First-principles data

Crystal	Space group	System	Method	Volume [A^3/atom]
intermetallic YAu2Al	Fm-3m	-	PET-MAD-S 1.6 (machine-learned potential)	19.7
potassium lithium phosphide KLi2P	R3m	-	PBEsol	23.1
ordered MgTe0.25Se0.75	P6_3mc	-	PET-OMat-S (machine-learned potential)	28.7
Sr4S3O	C2/m	-	PET-MAD-S 1.6 (machine-learned potential)	24.9
ZnCd2C3N6	C2/m	at 16 GPa	PBEsol	10.5
LiNO3	R32	-	PBEsol	10.1
zirconium diselenide	P6_3mc	-	SCAN+rVV10	26.1
tin silicide Sn5Si7	Cm	at 1.5 GPa	PET-OMAD-S (machine-learned potential)	26.4
intermetallic Zr2Pd4ZnAl	P-3m1	-	PBEsol	16.7
Cd3BeS2Se2	R3m	-	HSE06	24.2
silver copper thallium sulfide AgCuTl2S4	I-42m	+3.6% biaxial strain in the (001) plane	r²SCAN	24.2
intermetallic Cr2Mn3Al	P4/mmm	-	MACE-MPA-0 (machine-learned potential)	11.8